DFT results

According to LAK on r²SCAN geometries, a Zn atom (neighbours O at 1.88, 1.95 and 2.05 Å; H at 1.75 Å; nearest metal Zn at 2.62 Å; 1.75 Å from the defect) at an O vacancy holding two H (charge 0; as two H on metals; the missing O was bonded to 1 In, 1 Ga and 2 Zn; nearest metals Ga at 1.8 Å, Zn at 2.0 Å, In at 2.2 Å, Zn at 2.3 Å and In at 3.6 Å) in InGaZnO4 (amorphous, quench rate = 270 K/ps) (remark: such values missed their lab check; a learned potential made the glass) has a C_Q(⁶⁷Zn) of 23.1 MHz and an electric field gradient asymmetry parameter of 0.78.